* Zn2CdSe3 in Cmc21: Stillinger-Weber (force field) volume 24.3 Å^3/atom
* Cu4GaAl7 in R3m: DFT-r2SCAN electronic density of states near the Fermi level (within about 0.4 eV) 0.265 states/eV per atom
* trigonal Sn2SSe3 in P3m1, trigonal: DFT-HSE06 calculated band gap Eg 0.00 eV
* tetragonal intermetallic Ru4RhCoAl6 in P4mm, tetragonal, +1.5% isotropic strain within the (001) plane: PET-OMat-S (machine-learned potential) strain energy 5.905 meV atom⁻¹, mean in-plane stress σ∥ (positive = tensile) 4.705 GPa